According to r2SCAN with spin–orbit coupling, RaYF5 (space group C2/c) has a valence-band spin splitting of 0.00 meV, a spin-splitting parameter α of the valence band of 0.00 eV Å, a spin splitting ΔCB of 0.00 meV and a spin-splitting strength α in the conduction band of 0.00 eV Å.